DFT results

## amorphous Ga-Zn oxide (Ga:Zn = 2:1), Ga atom (bonded to 4 O; 3.30 Å from the defect) at an O vacancy (charge +2; the missing O was bonded to 2 Ga and 1 Zn; nearest metals Zn at 1.7 Å, Ga at 2.2 Å, Ga at 2.6 Å, Ga at 3.1 Å and Zn at 3.1 Å)
LAK on r2SCAN geometries results
remark: such values missed their lab check; a learned potential made the glass; includes a lasting rearrangement of the glass
nuclear quadrupole coupling constant C_Q of ⁷¹Ga: 19.1 MHz

## amorphous Ga-Zn oxide (Ga:Zn = 5:1), Ga atom (bonded to 5 O; 3.38 Å from the defect) at an O vacancy with one H 2.9 Å away (charge -1; as H on metal; the missing O was bonded to 3 Ga; the metals nearest to the vacant site are Ga at 1.6 Å, Ga at 1.6 Å, Ga at 2.1 Å, Ga at 3.4 Å and Ga at 3.4 Å)
r2SCAN meta-GGA results
remark: such values missed their lab check; a learned potential made the glass; metals trap two of the electrons
nuclear quadrupole coupling constant C_Q of ⁷¹Ga: 3.4 MHz
electric field gradient asymmetry parameter: 0.55

## Ga2O3 (amorphous), Ga atom (with a share of the trapped electrons; neighbours O at 1.89, 1.92 and 2.08 Å; nearest metal Ga at 2.54 Å; 1.28 Å from the defect) at an O vacancy with one H 2.9 Å away (charge -1; as H on metal; the missing O was bonded to 3 Ga; the metals nearest to the vacant site are Ga at 1.3 Å, Ga at 1.6 Å, Ga at 2.6 Å, Ga at 3.5 Å and Ga at 3.5 Å)
LAK on r2SCAN geometries results
remark: such values missed their lab check; a learned potential made the glass; metals trap two of the electrons
nuclear quadrupole coupling constant C_Q of ⁷¹Ga: -34.7 MHz
electric field gradient asymmetry parameter: 0.73